Computed values

[PW6B95-D3(BJ)//ωB97X-D3(BJ)] gaseous Pt(CH3O)F5 (remark: the singlet is spin-contaminated, so the true gap may be twice this; a species has a lower, rearranged form; strong spin-orbit coupling is left out): relative energy of the singlet (triplet taken as zero) = 4.2 kJ mol⁻¹
[ωB97M-V//ωB97X-D3(BJ)] gaseous Mo(OOH)Br3 (remark: the singlet is spin-contaminated, so the true gap may be twice this): relative energy of the singlet (triplet taken as zero) = 33.6 kJ mol⁻¹
[r2SCAN-D4//ωB97X-D3(BJ)] gaseous CoO(CH2CHCH2)(CO)2 (remark: the singlet is spin-contaminated, so the true gap may be twice this; a species has a lower, rearranged form): relative energy of the singlet (triplet taken as zero) = 37.1 kJ mol⁻¹
[r2SCAN-D4//ωB97X-D3(BJ)] gaseous Ni(tmeda)(C2H5)Cl, tmeda: tetramethylethylenediamine (remark: a ground state's spin is unsure): relative energy of the singlet (triplet taken as zero) = -17.7 kJ mol⁻¹
[ωB97M-V//ωB97X-D3(BJ)] gaseous RhO(hfac)(CO), hfac: hexafluoroacetylacetonate (remark: the singlet is spin-contaminated, so the true gap may be twice this): relative energy of the singlet (triplet taken as zero) = 33.2 kJ mol⁻¹